[DFT (PBEsol)] CoRu (space group Cmcm): electronic DOS in a window of about ±0.2 eV centered on the Fermi energy = 1.266 states/eV per atom, VRH shear modulus G = 154.2 GPa, VRH-averaged elastic modulus E = 398.1 GPa, polycrystalline Poisson's ratio ν (Hill average) = 0.291, longitudinal sound velocity v_l (polycrystalline) = 6.781 km s⁻¹, transverse acoustic velocity v_T in polycrystalline form = 3.681 km s⁻¹
[DFT (PBEsol)] TiCuRbN2 (space group P-4m2), +1.5% uniaxial strain along [001]: calculated E_g (direct) = 1.211 eV
[HSEsol] PbCu4P10 (space group R3m): calculated E_g (direct) = 1.546 eV
[DFT (PBEsol)] Au4CsSe3 (space group P4/mmm): DOS at the Fermi level = 0.370 states/eV per atom
[PBE+U] V2CoMgO7 (space group C2): formation energy per atom = -2.35 eV atom⁻¹
[DFT (PBEsol)] LiTi8O13 (space group R-3), at 2 GPa: change in cell volume = -1.144 %
[DFT-LDA] alpha-SnO, started as Cmce (form 2) (remark: doubtful: it includes the strain energy of another functional's geometry): formation energy per atom = -1.54 eV atom⁻¹ [experiment: formation enthalpy -286 kJ/mol (tetragonal)]
[PET-OMat-S (machine-learned potential)] Zn2MgSSe2 (space group P-3m1): VRH shear modulus G = 34.34 GPa, VRH-averaged elastic modulus E = 87.32 GPa, elastic tensor component C11 = 109.0 GPa, elastic tensor component C12 = 43.13 GPa, elastic tensor component C13 = 37.14 GPa, elastic tensor component C33 = 120.4 GPa